Calculated properties

compound & system & theory & remark & built-in voltage V$_{bi}$ (top minus bottom electron barrier, D = 0) [V] \\
\hline
shorted capacitor of polar (Pca21) Hf0.5Zr0.5O2 (001) on Ti-ended TiN(111) and under RuAl(110) & 8 cation planes thick, ordered alloy, rock-salt TiN and CsCl-type RuAl strained to fit the film, abrupt single-domain model, polarization counted from cubic fluorite & PBEsol on r2SCAN+rVV10 geometries & not checked against measurements; such voltages were far off in lab checks, mostly with the wrong sign & 0.92 \\
(0001)-oriented wurtzite Al$_{0.67}$Sc$_{0.33}$N between shorted (111)-oriented platinum electrodes & 8 cation planes thick, ordered alloy with zigzag chains of the rarer cation, fcc Pt strained to fit the film, abrupt single-domain model, with Al in place of the metal of the electrode's first plane at its top interface & TASK on r2SCAN+rVV10 geometries & not checked against measurements; an electrode reconstructed; such voltages were far off in lab checks, mostly with the wrong sign & -0.27 \\
(001)-oriented polar orthorhombic ZrO$_{2}$ (space group Pca2_1) between short-circuited titanium-terminated TiN(111) electrodes & 8 cation planes thick, rock-salt TiN strained to fit the film, abrupt single-domain model, polarization counted from cubic fluorite, with 1/2 O removed for each outermost cation at its top interface & TASK on r2SCAN+rVV10 geometries & not checked against measurements; a band edge is near the Fermi level in r2SCAN+rVV10, so carriers may spill into the film; electrons in the film probably pin an interface's barrier; such voltages were far off in lab checks, mostly with the wrong sign & -0.33 \\
a shorted capacitor of polar (Pca21) Hf0.5Zr0.5O2 (001) between Mo(110) electrodes & 8 cation planes thick, ordered alloy, bcc Mo strained to fit the film, abrupt single-domain model, polarization counted from cubic fluorite, with W in place of all the outermost cations and 1 O added for each outermost cation at its top interface & RPBE on r2SCAN+rVV10 geometries & not checked against measurements; such voltages were far off in lab checks, mostly with the wrong sign & 0.49 \\
a shorted capacitor of polar (Pca21) Hf0.5Zr0.5O2 (001) between W(110) electrodes & 8 cation planes thick, ordered alloy, bcc W strained to fit the film, abrupt single-domain model, polarization counted from cubic fluorite, with 1/2 O added and 1/2 H added for each outermost cation at its top interface & LDA on r2SCAN+rVV10 geometries & not checked against measurements; such voltages were far off in lab checks, mostly with the wrong sign & -0.09 \\
(001)-oriented polar orthorhombic Hf$_{0.5}$Zr$_{0.5}$O$_{2}$ (space group Pca2_1) between short-circuited tantalum-terminated TaN(111) electrodes & 8 cation planes thick, ordered alloy, rock-salt TaN strained to fit the film, abrupt single-domain model, polarization counted from cubic fluorite, with 1/2 F added for each outermost cation at its top interface & RPBE on r2SCAN+rVV10 geometries & not checked against measurements; an electrode reconstructed; such voltages were far off in lab checks, mostly with the wrong sign & -0.28 \\
a shorted capacitor of tetragonal (P4mm) KNbO3 (001) between Ru-ended RuAl(001) electrodes & 16 cation planes thick, ending in NbO2 below and KO above, CsCl-type RuAl strained to fit the film, abrupt single-domain model & r2SCAN+rVV10 & not checked against measurements; the electrode is strained by up to 5.8%; sensitive to the k-mesh; carriers spilled into the film in r2SCAN+rVV10, so barriers and fields reflect a pinned band edge, not the interface; such voltages were far off in lab checks, mostly with the wrong sign & -0.19 \\
shorted MFM stack of RuAl(110)/o-Hf$_{0.5}$Zr$_{0.5}$O$_{2}$(001) (Pca21)/RuAl(110) & 8 cation planes thick, ordered alloy, CsCl-type RuAl strained to fit the film, abrupt single-domain model, polarization counted from cubic fluorite, with 1/2 F added for each outermost cation at its top interface & TASK on r2SCAN+rVV10 geometries & not checked against measurements; such voltages were far off in lab checks, mostly with the wrong sign & 0.11 \\
a shorted capacitor of wurtzite Al0.67Sc0.33N (0001) between Ru(0001) electrodes & 8 cation planes thick, ordered alloy with zigzag chains of the rarer cation, hcp Ru strained to fit the film, abrupt single-domain model, with 1/3 N added for each outermost cation at its top interface & TASK on r2SCAN+rVV10 geometries & not checked against measurements; such voltages were far off in lab checks, mostly with the wrong sign & 0.44 \\
a shorted capacitor of tetragonal (P4mm) PbZr0.5Ti0.5O3 (001) between Ni-ended NiAl(001) electrodes & 16 cation planes thick, ending in (Zr,Ti)O2 below and PbO above, ordered alloy, CsCl-type NiAl strained to fit the film, abrupt single-domain model & LDA on r2SCAN+rVV10 geometries & not checked against measurements; carriers spilled into the film in r2SCAN+rVV10, so barriers and fields reflect a pinned band edge, not the interface; such voltages were far off in lab checks, mostly with the wrong sign & 0.59 \\
wurtzite Al$_{0.67}$Sc$_{0.33}$N(0001) film sandwiched between Ti-terminated TiN(111) electrodes under short-circuit conditions & 8 cation planes thick, ordered alloy with zigzag chains of the rarer cation, rock-salt TiN strained to fit the film, abrupt single-domain model, with Ru in place of the metal of the electrode's first plane at its top interface & LDA on r2SCAN+rVV10 geometries & not checked against measurements; the electrode is strained by up to 5.6%; an electrode reconstructed; such voltages were far off in lab checks, mostly with the wrong sign & 0.50 \\
a shorted capacitor of polar (Pca21) Hf0.5Zr0.5O2 (001) between Ti-ended TiN(111) electrodes & 8 cation planes thick, ordered alloy, rock-salt TiN strained to fit the film, abrupt single-domain model, polarization counted from cubic fluorite, with Ti in place of all the outermost cations at its top interface & RPBE on r2SCAN+rVV10 geometries & not checked against measurements; sensitive to spin; electrons in the film probably pin an interface's barrier; such voltages were far off in lab checks, mostly with the wrong sign & 0.35 \\